Computed values

1. InPd$_{4}$Sb$_{3}$, (010)-oriented film, about 11 Å thick (on the ordered crystal's own axes), with Bi for the outermost Sb: PBEsol vacuum work function 4.60 eV